First-principles data

Crystal	System	Theory	Remark	Result
β-silicon nitride	defect pair of a substitutional C impurity at the N site and a H interstitial (C_{N}–H_{i}), most stable configuration of each charge state	HSE06 hybrid DFT	the pair may not be bound; a charge isn't stable at this strain; not checked against measurements	change in formation energy at -2% biaxial strain in the (001) plane (charge +2, Fermi level at the valence band top) 596 meV
sinoite (disilicon dinitride oxide)	substitutional Cu impurity at the Si site (Cu_{Si}), charge -1, spin 1, about C1 symmetry, nucleus: N with 2 Si at 1.68 to 1.69 Å and 1 Cu at 1.91 Å, 1.91 Å from the atom with the most spin	HSE06 hybrid DFT	-	net p spin on the atom (in its PAW sphere) 0.161 electrons